DFT results

Task: estimate the PBEsol result for cubic PbZrO3 (starting from the Pm-3m structure).
Answer: calculated band gap 2.32 eV

Task: estimate the PBE result for monoclinic Ru2Ni2CuAl5 (space group P2/m) (ε_[001] = +1.2%, uniaxial).
Answer: calculated band gap 0.00 eV

Task: estimate the HSE06@PBE result for trigonal Cd3SeTe2 (space group P3m1) (at 4.5 GPa).
Answer: calculated band gap 1.19 eV

Task: estimate the HSE06@PBE result for orthorhombic W2S3Se (space group Pmm2).
Answer: calculated band gap 1.38 eV

Task: estimate the PBEsol result for orthorhombic TaNbW2Mo2 (space group Amm2) (ε_[010] = -1%, uniaxial).
Answer: calculated band gap 0.00 eV

Q: What does PBEsol give for K4GaTaCl12 (space group R-3m) (on the lattice of K4InTaCl12)?
A: The calculated band gap is 1.49 eV.

Task: estimate the PBEsol result for Ge3SiO8 (space group P2).
Answer: calculated band gap 2.64 eV

Q: What does r²SCAN give for monoclinic GaAl2BAs4 (space group Cm) (ε_[100] = +2.4%, uniaxial)?
A: The calculated band gap is 0.52 eV.

In the lab, unstrained Ti3Bi (phase not stated) shows a band gap of 0 eV (a metal, no gap).
Task: estimate the AM05 result for Ti3Bi (space group P63/mmc) (+2% biaxial strain in the (0001) plane).
Answer: calculated band gap 0.00 eV

Q: What does HSE03 give for hexagonal TiSnS4 (space group P-6m2)?
A: The calculated band gap is 0.55 eV.

Task: estimate the HSE06@PBE result for monoclinic ZrPtS4 (space group C2/m) (under biaxial strain of +0.75% in the (100) plane).
Answer: calculated band gap 1.10 eV

Q: What does LAK give for monoclinic ZrTiWSi6 (space group P2) (biaxially strained by +1.5% in the (001) plane, cell otherwise fixed)?
A: The calculated band gap is 0.00 eV.

Q: What does GFN1-xTB (tight binding) give for a nanosheet of NbMoS3Se (-1.5% uniaxial strain along the shortest lattice vector)?
A: The calculated band gap is 0.00 eV.

Task: estimate the PBE result for Be2NiZnAl2 (space group Pm) (at 12 GPa).
Answer: calculated band gap 0.00 eV

Task: estimate the optB88-vdW result for hexagonal Ir11Ni (space group P-6m2) (at 4 GPa).
Answer: calculated band gap 0.00 eV

Q: What does r²SCAN give for monoclinic Mg2Cd2SeTe3 (space group Cm) (ε_[001] = -1.6%, uniaxial)?
A: The calculated band gap is 1.76 eV.

Experimentally, Nb (Im-3m) has a band gap of 0 eV (a metal, no gap).
Task: estimate the WC result for Nb.
Answer: calculated band gap 0.00 eV

Task: estimate the r²SCAN result for rhombohedral LiSbTe2 (space group R-3m).
Answer: calculated band gap 0.94 eV

Task: estimate the r²SCAN result for tetragonal ZrTiSe4 (space group P-4m2).
Answer: calculated band gap 0.27 eV

Task: estimate the PBEsol result for rhombohedral NdLa (space group R-3m) (under biaxial strain of +1.5% in the (0001) plane).
Answer: calculated band gap 0.00 eV

Experimentally, unstrained ZnS (phase not stated) has a band gap of 3.6 eV (bulk).
Task: estimate the HSE06@PBE result for 10H-ZnS (space group P63mc) (biaxially strained by +1.6% in the (10-10) plane, cell otherwise fixed).
Answer: calculated band gap 3.20 eV

Task: estimate the r²SCAN result for orthorhombic TiTaNb5Ru7 (space group Amm2).
Answer: calculated band gap 0.00 eV

Task: estimate the r²SCAN result for monoclinic Ge2SSe3 (space group C2) (ε_[001] = +1.6%, uniaxial).
Answer: calculated band gap 2.16 eV

Q: What does HSE06@PBE give for monoclinic Al2TaNbO8 (space group Cm)?
A: The calculated band gap is 5.61 eV.

Q: What does PBE+D3(BJ) give for Li2ZnCdP2 (space group P-4m2) (+2% uniaxial strain along [100], other dimensions held)?
A: The calculated band gap is 0.80 eV.

Task: estimate the HSE06@PBE result for tetragonal AgYSi2O6 (space group P4/mmm) (at 4 GPa).
Answer: calculated band gap 4.79 eV

Experiment gives unstrained InN (P63mc) a band gap of 0.7 eV (approximate).
Q: What does PBE0 give for InN (biaxially strained by -2.25% in the (0001) plane, cell otherwise fixed)?
A: The calculated band gap is 1.54 eV.

Q: What does r²SCAN give for trigonal SrGeCO (space group P3m1)?
A: The calculated band gap is 0.00 eV.

Task: estimate the r²SCAN result for a sheet of YGe2SbS5.
Answer: calculated band gap 0.99 eV

Q: What does optB88-vdW give for tetragonal RuCuAl4 (space group I422)?
A: The calculated band gap is 0.00 eV.

Task: estimate the PBE0@PBE result for monoclinic Li2HfMoO6 (space group C2) (under biaxial strain of -0.8% in the (010) plane).
Answer: calculated band gap 5.18 eV

Q: What does HSE06@PBE give for a nanosheet of MoW3S2Se6?
A: The calculated band gap is 2.09 eV.